Simulation summary

At the r2SCAN+D3(BJ)-ATM level, a neutral silver vacancy in CaAg2IrF8 [P2/m, No. 10] (36-atom simulation cell, with respect to the elemental phases) (remark: doubtful: it includes the strain energy of another functional's geometry) shows a formation energy of 0.99 eV.
At the DFT-PBEsol level, a neutral Mo-on-Si antisite (next to 8 Mo and 2 Si) in TaMo4Si3 [C2/c] (32-atom cell, from the pure elements) shows a formation energy of 2.88 eV.
At the r2SCAN+D3(BJ)-ATM level, a neutral aluminum vacancy (5-fold site) in Sr2Pt4GaAl3 [P-4m2, No. 115] (30-atom simulation cell, with respect to the elemental phases) shows a formation energy of 2.29 eV.
At the DFT-r2SCAN level, a neutral lanthanum vacancy (next to 7 Ga and 4 La) in La3Ga3Al [P-1, No. 2] (28-atom simulation cell, with respect to the elemental phases) shows a formation energy of 2.71 eV.